Computed values

rhombohedral ZnNiCo2Mg4 (space group R-3m, rhombohedral) was studied in HSE03, where its mean density of states in a window of roughly ±0.2 eV centred on EF equals 0.335 states/eV per atom, its spin polarization around the Fermi energy equals -17.93 % and its highest spin moment of any atom equals 1.908 μB.

rhombohedral Al2Cu4Ni (space group R-3m, rhombohedral) was studied in LDA, where its mean density of states in a window of roughly ±0.2 eV centred on EF equals 0.368 states/eV per atom.

Within r2SCAN, cubic WLuF6 (space group Fm-3m, cubic) (on the lattice of ScWF6) is found to have a mean density of states in a window of roughly ±0.2 eV centred on EF of 1.590 states/eV per atom, a C11 of 357.6 GPa, a C12 of 38.80 GPa and a C44 of -23.19 GPa.

Within LDA, tetragonal NiMoTi2 (space group P4/mmm, tetragonal) (on the lattice of Ti2MoPd) is found to have a mean density of states in a window of roughly ±0.2 eV centred on EF of 0.931 states/eV per atom and an average electron speed at the Fermi level of 2.880 10⁵ m/s.

Within HSE06, monoclinic Cu4Ag3Ni (space group P2/m, monoclinic) is found to have a mean density of states in a window of roughly ±0.2 eV centred on EF of 0.248 states/eV per atom.

Within HSE06, V6WFe (space group Amm2) is found to have a mean density of states in a window of roughly ±0.2 eV centred on EF of 0.714 states/eV per atom.

beta-tungsten diphosphide (+4.5% shear strain between [001] and [100]) was studied in HSE06, where its mean density of states in a window of roughly ±0.2 eV centred on EF equals 0.120 states/eV per atom.

Within PBEsol, orthorhombic GaCdTiMg (space group Pmmm, orthorhombic) (-0.5% biaxial strain in the (010) plane) is found to have a mean density of states in a window of roughly ±0.2 eV centred on EF of 0.480 states/eV per atom, an average electron speed at the Fermi level of 4.239 10⁵ m/s, a strain energy per atom of 0.598 meV per atom and an average in-plane stress (σxx + σyy)/2 (tensile > 0) of -0.846 GPa.

Within r²SCAN+rVV10, tetragonal Sb2S2Te (space group I4/mmm, tetragonal) is found to have a mean density of states in a window of roughly ±0.2 eV centred on EF of 0.289 states/eV per atom.

hexagonal aluminum diboride (space group P6/mmm, hexagonal) (+2% uniaxial strain along [11-20]) was studied in PBEsol, where its mean density of states in a window of roughly ±0.2 eV centred on EF equals 0.124 states/eV per atom, its strain energy per atom equals 5.744 meV per atom and its axial stress under uniaxial loading (tensile positive) equals 10.69 GPa.

Within LDA+U, tetragonal GaCuDy2 (space group P4/mmm, tetragonal) (-2.25% uniaxial strain along [001]) (remark: not the ground state) is found to have a mean density of states in a window of roughly ±0.2 eV centred on EF of 2.836 states/eV per atom, an average electron speed at the Fermi level of 0.979 10⁵ m/s, a spin polarization around the Fermi energy of -80.92 % and a highest spin moment of any atom of 4.461 μB.

tetragonal V2Se (space group P4/nmm, tetragonal) (+0.8% uniaxial strain along [001]) was studied in HSE06+D3(BJ), where its mean density of states in a window of roughly ±0.2 eV centred on EF equals 0.460 states/eV per atom.

orthorhombic Al4Ni2IrRu (space group Pmm2, orthorhombic) (+2.25% biaxial strain in the (001) plane) was studied in PBEsol (remark: doubtful: the k-mesh, or the interpolation on it, may be too coarse), where its mean density of states in a window of roughly ±0.2 eV centred on EF equals 0.434 states/eV per atom.

Within SCAN, LaBi (space group P4/mmm) (on the lattice of LaSb) is found to have a mean density of states in a window of roughly ±0.2 eV centred on EF of 0.370 states/eV per atom.

tetragonal W5Ta4Cu (space group P4/mmm, tetragonal) was studied in WC, where its mean density of states in a window of roughly ±0.2 eV centred on EF equals 0.580 states/eV per atom.

Within vdW-DF3-opt1, tetragonal SnNb2Ti (space group P4_2/mmc, tetragonal) is found to have a mean density of states in a window of roughly ±0.2 eV centred on EF of 1.564 states/eV per atom.

tetragonal CuUP2 (space group I4/mmm, tetragonal) (+4.5% biaxial strain in the (001) plane) was studied in HSE12s, where its mean density of states in a window of roughly ±0.2 eV centred on EF equals 0.195 states/eV per atom, its spin polarization around the Fermi energy equals 16.08 % and its highest spin moment of any atom equals 1.858 μB.

HfZr4Zn (space group P4/mmm) was studied in HSE06, where its mean density of states in a window of roughly ±0.2 eV centred on EF equals 0.917 states/eV per atom.

orthorhombic Cu3Ni2 (space group Immm, orthorhombic) was studied in r2SCAN, where its mean density of states in a window of roughly ±0.2 eV centred on EF equals 0.880 states/eV per atom and its highest spin moment of any atom equals 0.480 μB.

FeV2S6 (space group C2/m) was studied in HSE06+D3(BJ) (remark: doubtful), where its mean density of states in a window of roughly ±0.2 eV centred on EF equals 0.090 states/eV per atom.

monoclinic In2Co2Pd3 (space group C2/m, monoclinic) was studied in LDA, where its mean density of states in a window of roughly ±0.2 eV centred on EF equals 0.912 states/eV per atom, its spin polarization around the Fermi energy equals -51.07 % and its highest spin moment of any atom equals 1.438 μB.

tetragonal GaPt2Pu2 (space group P4/mbm, tetragonal) was studied in r²SCAN-L (remark: not the ground state), where its mean density of states in a window of roughly ±0.2 eV centred on EF equals 1.540 states/eV per atom, its spin polarization around the Fermi energy equals 60.99 % and its highest spin moment of any atom equals 4.933 μB.

Within PBEsol, tetragonal ordered AlZrTe0.5Se0.5 (space group P4mm, tetragonal) (+2% biaxial strain in the (110) plane) is found to have a mean density of states in a window of roughly ±0.2 eV centred on EF of 0.692 states/eV per atom, a strain energy per atom of 4.956 meV per atom and an average in-plane stress (σxx + σyy)/2 (tensile > 0) of 1.873 GPa.

Within vdW-DF2, A15 Nb3Si (space group Pm-3n, cubic) (+1.2% biaxial strain in the (111) plane) is found to have a mean density of states in a window of roughly ±0.2 eV centred on EF of 1.376 states/eV per atom.